| Crystal | Symmetry | Case | Theory | Result |
|---|---|---|---|---|
| orthorhombic CuIn | Pmma | - | DFT (PBEsol) | formation energy 0.10 eV/atom |
| trigonal Sn2S3Se | P3m1 | - | rev-vdW-DF2 | density of states within about 0.2 eV of the Fermi energy 0.401 states/eV per atom |
| Rb2LiInBr2Cl4 | P-1 | - | DFT (r2SCAN) | total (electronic + ionic) dielectric constant 8.3 |
| triclinic BiTlNa2I3Br3 | P1 | - | PET-OMat-S (machine-learned potential) | formation energy -1.09 eV/atom |
| rhombohedral Al5P3Sb2 | R3m | - | v2-sregTM | mh* (harmonic average over directions) 0.275 mₑ |
| monoclinic Mo2SSe2Te | Pm | (001) biaxial strain, ε = +1% | rVV10 | lowest zone-centre optic mode frequency (negative when imaginary) 97.17 cm^-1 |
| monoclinic La8Se3S9 | Pm | - | DFT (PBEsol) | bulk modulus B 75 GPa |
| orthorhombic AuPd4 | Immm | - | DFT (PBEsol) | density of states within about 0.2 eV of the Fermi energy 1.818 states/eV per atom; isotropic shear modulus μ (Hill approximation) 47.92 GPa; E_VRH 133.0 GPa; Poisson's ratio (Voigt–Reuss–Hill average) 0.388; vL (polycrystal) 4.365 km s⁻¹; isotropic aggregate VS 1.866 km s⁻¹ |